Calculated properties

We ran r²SCAN on monoclinic Fe2Ac2Si2C in C2/m and found that its size of the spin moment per iron atom with spin-orbit interaction included is 1.80 Bohr magnetons.